First-principles data

| compound | symmetry | method | result |
|---|---|---|---|
| Ge₂Nb₂O₇ | #4 | DFT-r2SCAN | band gap pressure coefficient -65.7 meV/GPa; computed volume deformation potential of the band gap a_V 4.61 eV; computed V(∂E_g^dir/∂V) 4.54 eV; bulk modulus 70.1 GPa |
| K₂HfTeO₆ | #225 | DFT-r2SCAN | band gap pressure coefficient 64.2 meV/GPa; computed volume deformation potential of the band gap a_V -11.2 eV; computed V(∂E_g^dir/∂V) -11.3 eV; bulk modulus 175 GPa |
| Sr₂ScInSe₅ | #36 | r2SCAN+rVV10 | band gap pressure coefficient -19.9 meV/GPa; computed volume deformation potential of the band gap a_V 0.88 eV; bulk modulus 44.5 GPa |
| Rb₂RhF₆ | #164 | DFT-r2SCAN | band gap pressure coefficient -11.3 meV/GPa; computed volume deformation potential of the band gap a_V 0.33 eV; computed V(∂E_g^dir/∂V) 0.20 eV; relative change in magnetic moment per unit volumetric strain, (dM/M)/(dV/V) 0.05; bulk modulus 29.3 GPa |
| CaAgInF₆ | #102 | DFT-r2SCAN | band gap pressure coefficient -42.4 meV/GPa; computed volume deformation potential of the band gap a_V 2.89 eV; computed V(∂E_g^dir/∂V) 2.64 eV; bulk modulus 68.2 GPa |
| CaCeN2 | R-3m | DFT-r2SCAN | band gap pressure coefficient 7.4 meV/GPa; computed volume deformation potential of the band gap a_V -0.97 eV; computed V(∂E_g^dir/∂V) -0.53 eV; bulk modulus 131 GPa |
| CaPtO3 | Cmcm | DFT-r2SCAN | band gap pressure coefficient 11.2 meV/GPa; computed volume deformation potential of the band gap a_V -1.89 eV; computed V(∂E_g^dir/∂V) -1.81 eV; bulk modulus 168 GPa |
| Si₂ON₂ | #36 | DFT-r2SCAN | band gap pressure coefficient 65.4 meV/GPa; computed volume deformation potential of the band gap a_V -8.80 eV; computed V(∂E_g^dir/∂V) -8.80 eV; bulk modulus 135 GPa |
| NiRhF₆ | #148 | r2SCAN+U | band gap pressure coefficient -8.3 meV/GPa; computed volume deformation potential of the band gap a_V 0.35 eV; computed V(∂E_g^dir/∂V) 0.38 eV; relative change in magnetic moment per unit volumetric strain, (dM/M)/(dV/V) 0.00; bulk modulus 42.7 GPa |
| CrPS₄ | #12 | r2SCAN+rVV10 | band gap pressure coefficient -34.1 meV/GPa; computed volume deformation potential of the band gap a_V 0.86 eV; computed V(∂E_g^dir/∂V) 0.86 eV; relative change in magnetic moment per unit volumetric strain, (dM/M)/(dV/V) 0.12; bulk modulus 25.4 GPa |
| ordered ZnSe₀.₂S₀.₈ | #119 | DFT-r2SCAN | band gap pressure coefficient 58.8 meV/GPa; computed volume deformation potential of the band gap a_V -4.46 eV; computed V(∂E_g^dir/∂V) -4.46 eV; bulk modulus 75.7 GPa |
| SnOF₂ | #4 | DFT-r2SCAN | band gap pressure coefficient 26.2 meV/GPa; computed volume deformation potential of the band gap a_V -2.11 eV; computed V(∂E_g^dir/∂V) -2.32 eV; bulk modulus 80.4 GPa |